DFT results

Formula & Symmetry & Theory & Theoretical band gap [eV] \\
\hline
CsLi2F3 & I4/mmm & DD-r2SCANH & 12.35 \\